Simulation summary

TiVCN in #109; rSCAN; electronic DOS in a window of about ±0.2 eV centered on the Fermi energy 0.490 states/eV per atom